Sc5Re2C7 (space group Cmmm), r2SCAN structure, axes c < a < b; PBEsol + Boltzmann transport with a constant mean free path (remark: the same calculation in r2SCAN missed its lab check; a component's sign depends on the scattering that is assumed; so anisotropic that a polycrystal's value can lie far from the mean); ordinary RH at 295 K (H ∥ a, low-field limit, negative if electron-like): 7.60 ×10⁻¹⁰ m³/C; ordinary Hall coefficient for B ∥ b and ωcτ ≪ 1 at 295 K (RH < 0 for electrons): -1.40 ×10⁻¹⁰ m³/C; normal Hall coefficient at 295 K in a weak magnetic field parallel to c (negative for n-type conduction): 14.7 ×10⁻¹⁰ m³/C; ordinary Hall effect (OHE) coefficient averaged over orientations at 295 K (weak field, negative for electrons): 6.96 ×10⁻¹⁰ m³/C
LiNbO3-type lithium tantalate, Ti at an interstitial site, with the pure elements as reservoirs; rev-vdW-DF2 with HSE06 band edges (remark: a lower state may be missing; the guest may have taken a host atom's site; not checked against measurements); formation energy (EF = Eg/2): -5.29 eV; most stable charge state with the Fermi level at midgap: 4 e
HZO (space group Pc), F substituting for O neighboring F substituting for O, polar orthorhombic phase, Hf and Zr in alternate (001) planes, charge -2, on the O site with 2 Zr at 2.04 to 2.16 Å and 1 Hf at 2.13 Å and the O site with 2 Zr at 2.03 to 2.16 Å and 1 Hf at 2.13 Å, atom: F with 1 Hf at 2.16 Å, 2 Zr at 2.20 to 2.37 Å, 4 O at 2.52 to 2.75 Å and 1 F at 2.53 Å, part of the defect; r²SCAN; net Bader charge on F in the ground state: -0.82 e
CCO(ads) → C2(ads) + O(ads) on the Ir(211) surface; RPBE//rev-vdW-DF2 (remark: not checked against measurements); reaction energy at infinite separation of the adsorbed species: -0.20 eV
molecular N2 at an interstitial site in a-Ga-Zn-O (Ga:Zn atomic ratio 1:2), charge 0, as an N2 molecule, with N bonded to no metal, and N bonded to Zn at 2.47 Å; r²SCAN (remark: a learned potential made the glass); bond distance R_N–N: 1.094 Å; highest harmonic wavenumber of the defect with the host atoms frozen: 2381 cm-1; average Bader charge of those N atoms: -0.04 e
diamond cubic Si (space group Fd-3m), Ni on Si's site, charge +1, spin 1/2, about C3v symmetry, nucleus: Ni with 4 Si at 2.28 to 2.29 Å, part of the defect and with the most spin; r2SCAN on HSE06 geometries (remark: sensitive to the k-mesh); Voronoi spin population of the atom: 0.305 electrons
MgCu2-type Al2Lu, r2SCAN structure; r2SCAN+SOC; average Fermi velocity: 5.40 ×10⁵ m/s
amorphous HfO2 film surface with an areal OH density of 6.7/nm², reaction O-H* + Hf(MeCp)2Me(OMe) → O-Hf(MeCp)2(OMe)* + CH4 (Hf(MeCp)2Me(OMe) = methoxo(methyl)bis(methylcyclopentadienyl)hafnium), 1.19 nm² cell; optB88-vdW//r2SCAN+rVV10 (remark: not checked against measurements; one patch of a glass that a learned potential made); energy of the adsorbed products relative to the separated reactants: -2.97 eV; net reaction energy with reactants and products at infinite separation: -2.59 eV; desorption energy of the gaseous by-product: 0.38 eV
F-terminated bixbyite Y2O3(111) (3.1 F nm⁻²), reaction Y(CH3)2* + F* + CH4(g) → Y(CH3)3* + HF(g) at a top Y atom (originally bonded to 3 O and 3 F), 1.94 nm² cell; r2SCAN+rVV10 (remark: not checked against measurements; a state may be metastable); reaction energy ΔE for taking up the ligand: 3.14 eV
oxidative addition reaction [Rh(cod)(acac)] + SiH2Cl2 → [RhH(SiHCl2)(cod)(acac)] in the gas phase, acac: acetylacetonate, cod: 1,5-cyclooctadiene; r2SCAN-D4//ωB97X-D3(BJ) (remark: the same calculation in ωB97M-V missed its lab check on transition metals' reaction enthalpies); ΔrH(298 K): -31.7 kJ mol⁻¹
bare Ru(0001), reaction MoO2Cl2 → MoO2Cl* + Cl* at a full inhibitor layer of trimethoxy(propyl)silane (bound by Si(nPr)(OMe)3 → SiC6H15O3* + ½ H2; 1.9 per nm²), less one molecule per cell,, 1.57 nm² cell; rev-vdW-DF2//r2SCAN+rVV10 (remark: not checked against measurements); energy of the adsorbed products relative to the separated reactants: -3.54 eV
alpha-quartz SiO2 (space group P3221), S on O's site next to Sn on Si's site, charge 0, atom: O with 1 Si at 1.62 Å and 1 Sn at 1.92 Å, 1.9 Å from the defect; PBEsol ΔSCF on r2SCAN geometries (remark: such values missed their lab check); O 1s core-electron binding energy shift (ΔCEBE) relative to the pristine lattice: -0.63 eV
loss of one Se atom from Se(SH) to give SH in the gas phase; B2GP-PLYP-D3(BJ)//ωB97X-D3(BJ) (remark: not checked against measurements); BDE at 0 K: 2.63 eV
S replacing Ni at the coincidence interface between NiAl(110) and Ru(0001), one solute atom per 0.93 nm², matched at 8:15 surface cells, rotated by 30°, Ru strained by -0.2% and -2.2%; r²SCAN (remark: not checked against measurements; an idealized interface, with no sites tried inside the Ru; the solute relaxes over 1 Å off that site); energy of the solute at its most stable segregation site minus that on a substitutional site in bulk NiAl: -1.94 eV
tungsten disilicide (space group I4/mmm), N at an interstitial site; RPBE + defect scattering theory (remark: not checked against measurements; only the initial slope, as a whole at.% may add far less); isotropic average of the dilute-limit defect resistivity per at.%: 83.4 μΩ cm per at.%
the transition state for diffusion of C into the Al-terminated RuAl(100) surface, 1.4 C atoms/nm², between its most stable site up to 2.15 Å deep and that 2.15 to 4.3 Å deep; rev-vdW-DF2; maximal displacement magnitude among host atoms: 0.90 Å; host deformation energy: 2.51 eV